First-principles data

Rb2PdSe2 (Immm)
functional: r²SCAN+rVV10 and r²SCAN
electron Fröhlich coupling constant: 1.77
binding energy of the electron polaron: 28 meV
polaron mass for electrons: 0.94 m_0
averaged LO-phonon energy E_LO: 16 meV

β-iron tetraphosphide
functional: DFT-r2SCAN
electron Fröhlich coupling constant: 0.180
binding energy of the electron polaron: 8.5 meV
hole Fröhlich parameter α_h: 0.224
stabilisation energy of the hole polaron: 11 meV
polaron mass for holes: 1.0 m_0
averaged LO-phonon energy E_LO: 47 meV

AgBi2O3F (P2_1/m)
functional: r²SCAN+rVV10 and r²SCAN
electron Fröhlich coupling constant: 2.79
binding energy of the electron polaron: 115 meV
polaron mass for electrons: 1.6 m_0
hole Fröhlich parameter α_h: 3.34
stabilisation energy of the hole polaron: 141 meV
polaron mass for holes: 2.7 m_0

Cu3VTe3S (R3m)
functional: DFT-r2SCAN
electron Fröhlich coupling constant: 0.217
binding energy of the electron polaron: 4.2 meV
polaron mass for electrons: 1.7 m_0
hole Fröhlich parameter α_h: 0.106
stabilisation energy of the hole polaron: 2.1 meV
polaron mass for holes: 0.40 m_0